Crystal	Case	Method	Remark	O 1s BE shift (initial state only) vs. mean O BE of the defect-free film [eV]	Change in the atom's initial-state O 1s binding energy on introducing the defect [eV]
amorphous InGaZnO4 generated with a cooling rate of 270 K/ps	O atom (bonded to 1 In, 1 Ga and 2 Zn; 3.85 Å from the defect) at interstitial H (charge -1; as H on metal; nearest metals Ga at 1.8 Å, Zn at 1.8 Å, Zn at 2.0 Å, Ga at 2.7 Å and In at 3.5 Å)	r2SCAN	not checked against measurements; a learned potential made the glass; usually not the lowest form at this charge; without the cell's charged background, about 0.2 eV higher per unit of positive charge; with the core hole its sign may differ	0.20	0.16